Simulation summary

| formula | space group | case | theory | remark | surface energy [J/m2] |
|---|---|---|---|---|---|
| AgCu₉(110) surface | Pmmm, orthorhombic | 6.3 Å thick film | r²SCAN-L | doubtful: it includes the strain energy of another functional's geometry | 1.23 |
| Ti₃Ru₂(110) surface | P4/mmm, tetragonal | 4.3 Å thick film | vdW-DF-cx | doubtful: it includes the strain energy of another functional's geometry | 2.64 |
| SrAuAs | P-6m2 | (11-20) surface, 6.7 Å film | hybrid DFT (HSE06) | doubtful: it includes the strain energy of another functional's geometry | 0.80 |
| Lu5Ir2 | C2/c | (001) surface, 10.4 Å film | DFT (PBEsol) | - | 1.44 |
| YNi₄As₂(001) surface | P4₂/mnm, tetragonal | 5.6 Å thick film | DFT (PBEsol) | - | 1.79 |
| TaCo₆Al₅(010) surface | Cmmm, orthorhombic | 6.1 Å thick film | DFT (PBEsol) | - | 2.18 |
| Cs2CdAsH | P21/m | (010) surface, 4.5 Å film | PET-OMat-S (machine-learned potential) | - | 0.19 |
| RhZn₂Ga(010) surface | P2₁/m, monoclinic | 4.1 Å thick film | TM | doubtful: it includes the strain energy of another functional's geometry | 1.59 |
| Y₃PtAl₃Si₂(101̄0) surface | P6̄2m, hexagonal | 5.9 Å thick film | MS-B86bl | doubtful: it includes the strain energy of another functional's geometry | 1.19 |
| MoZn3 | Pm-3m | (111) surface, 6.6 Å film | MS1 | doubtful: it includes the strain energy of another functional's geometry | 2.05 |
| MgCu2SiS2Se2 | Fmm2 | (110) surface, 8.3 Å film | DFT (PBEsol) | - | 0.71 |
| Sc5HfZn6 | Cmmm | (010) surface, 7.0 Å film | hybrid DFT (HSE06) | doubtful: it includes the strain energy of another functional's geometry | 1.46 |
| RbLiZnO₂(100) surface | I4̄m2, tetragonal | 5.2 Å thick film | r²SCAN+D3(BJ) | - | 1.11 |
| MgCoGa₂(010) surface | P2₁/c, monoclinic | 3.6 Å thick film | DFT (PBEsol) | - | 1.35 |
| Be2HgZnS4 | Cm | (010) surface, 9.2 Å film | r²SCAN-L | doubtful: it includes the strain energy of another functional's geometry | 0.25 |
| RhPdNiAl(110) surface | F4̄3m, cubic | 6.3 Å thick film | SevenNet-l3i5 (machine-learned potential) | - | 1.60 |